rev-vdW-DF2 gives trigonal TiSeTe (space group P-3m1) a near-Fermi-level density of states (DOS, window half-width ≈ 0.2 eV) of 0.452 states/eV per atom.

PBEsol gives tetragonal ZrPt5As (space group P4/mmm) a ΔEf of -0.71 eV per atom.

PBEsol gives Mg3ZnO4 (space group P-6m2) (+1.5% biaxial strain in the (0001) plane) an elastic strain energy of 3.268 meV/atom and a direction-averaged in-plane stress σip (positive for tension) of 3.385 GPa.

LDA gives rock-salt titanium nitride ([001]–[110] shear strain: +1.2%) a near-Fermi-level density of states (DOS, window half-width ≈ 0.2 eV) of 0.413 states/eV per atom and a mean Fermi velocity ⟨vF⟩ of 7.113 10⁵ m/s.

r²SCAN gives Mg2Hg2Se3Te (space group R3m) (-2% biaxial strain in the (11-20) plane) (remark: without LO-TO splitting) a maximum zone-center phonon frequency (no LO-TO splitting) of 319 cm⁻¹.

PBEsol gives Zn4S3Se (space group I4/mmm) an atomic volume of 16.4 Å³/atom.

r²SCAN+D3(BJ) gives trigonal Zr3S4Te2 (space group P3m1) a lattice parameter a of 3.763 angstrom, a lattice parameter c of 18.61 angstrom, a ρ of 4.783 g/cm^3, an avg. NN distance rNN of 2.637 angstrom, a smallest first-neighbour distance of tellurium of 2.903 angstrom and a maximum distance from Te to its first-shell neighbors of 2.906 angstrom.

BEEF-vdW gives cubic TiNiZnIn (space group F-43m) an atomic volume of 15.7 Å³/atom.

HISS predicts that CsTlK2I4 (space group P2/m) has an atomic volume of 48.0 Å³/atom.

PBEsol predicts that monoclinic K3Mg2BiO6 (space group C2/m) has a CBM effective mass of 0.47 m₀.

HSE06 gives tetragonal LaRu2SiAs (space group I4mm) (biaxially strained by -0.5% in the (001) plane) (remark: without LO-TO splitting) a maximum zone-center phonon frequency (no LO-TO splitting) of 383 cm⁻¹.

rMGGAC predicts that B2S3 (space group Cmc21) has a reciprocal of the direction-averaged inverse hole effective mass of 0.532 m₀.

rVV10 predicts that trigonal MoReS3Se (space group P3m1) (remark: without LO-TO splitting) has a maximum zone-center phonon frequency (no LO-TO splitting) of 433 cm⁻¹.

PBEsol gives cubic Co7In (space group Fm-3m) (remark: without LO-TO splitting) a maximum zone-center phonon frequency (no LO-TO splitting) of 314 cm⁻¹.

LDA predicts that cubic Ca2AgSn (space group Fm-3m) has an atomic volume of 24.4 Å³/atom.

r²SCAN+D3(BJ) predicts that triclinic Sb3AsO4F4 (space group P1) (remark: doubtful: it relaxed to a cell whose proportions differ from the given one's by over 8%) has a mean high-frequency relative permittivity of 3.377 and a long-wavelength refractive index n∞ averaged over polarisation directions of 1.838.

r²SCANh gives InAl4As4Sb (space group R3m) a theoretical minimum direct band gap of 1.561 eV.

PBEsol predicts that Mg2In (space group Immm) has a near-Fermi-level density of states (DOS, window half-width ≈ 0.2 eV) of 0.361 states/eV per atom, a mean Fermi velocity ⟨vF⟩ of 10.50 10⁵ m/s, a Voigt–Reuss–Hill shear modulus of 17.66 GPa, a Young's modulus E in the Hill approximation of 46.66 GPa, a direction-averaged Drude plasma frequency of 8.011 eV and a product of resistivity and electron mean free path, averaged over directions of 10.33 10⁻¹⁶ Ω m².

PBEsol predicts that Ni4Cu3 (space group R3) has a softest optical mode frequency at q = 0 (negative if unstable) of 168.6 cm⁻¹.

PBEsol gives trigonal TlAlMo2O8 (thallium aluminum molybdate) (space group P-3m1) an atomic volume of 16.4 Å³/atom.

MACE-MPA-0 (machine-learned potential) predicts that cubic Sr2ScRuO6 (space group Fm-3m) (remark: not the ground state; without LO-TO splitting) has a maximum zone-center phonon frequency (no LO-TO splitting) of 779 cm⁻¹.

SCAN gives trigonal CsLiNiF6 (space group P312) (at the lattice parameters of CsLiPdF6) a theoretical minimum direct band gap of 2.941 eV.

PBEsol predicts that cubic BeO (beryllium oxide) (space group F-43m) has a frequency of the highest optical mode at Γ in the computed cell of 914.9 cm⁻¹.

PBEsol predicts that tetragonal MoPt6Zn (space group P4/mmm) has an elastic stiffness c33 of 362.1 GPa, an elastic stiffness c44 of 124.9 GPa, a ν (Hill average) of 0.325, an aggregate compressional wave velocity VP of 4.667 km s⁻¹, a polycrystalline transverse sound velocity of 2.377 km s⁻¹ and a Debye temperature ΘD from the average sound velocity of 323.2 K.

r²SCAN+D4 predicts that monoclinic CsBiSeS (space group Cm) (remark: doubtful: it includes the strain energy of another functional's geometry) has a ΔEf of -0.92 eV per atom.

DD-r²SCANH gives rhombohedral aluminum carbide (space group R-3m) (+1.5% biaxial strain parallel to (11-20), zero out-of-plane strain) a theoretical bandgap of 2.31 eV. Experimentally, unstrained Al4C3 (R-3m) has a band gap of 3.0 eV (approximate value).

PET-MAD-S 1.6 (machine-learned potential) gives rhombohedral AgMg2Ga (space group R3m) a softest optical mode frequency at q = 0 (negative if unstable) of 63.02 cm⁻¹.

r²SCAN predicts that BeHg3Te2S2 (space group Cmm2) has a nearest-neighbor distance averaged over S atoms of 2.092 angstrom.

PET-OMAD-S (machine-learned potential) gives rhombohedral Cu3Si2 (space group R-3m) ([0001]–[1-100] shear strain: +3.38%) an elastic strain energy of 2.403 meV/atom and a shear stress component of 1.906 GPa.

LDA gives cubic MgYPdRh (space group F-43m) a softest optical mode frequency at q = 0 (negative if unstable) of 119.4 cm⁻¹.

PBEsol gives B2AsP (space group R3m) (1 + 1 superlattice) a theoretical bandgap of 0.97 eV.

PBEsol gives rhombohedral RbInS2 (space group R-3m) (remark: without LO-TO splitting) a maximum zone-center phonon frequency (no LO-TO splitting) of 279 cm⁻¹.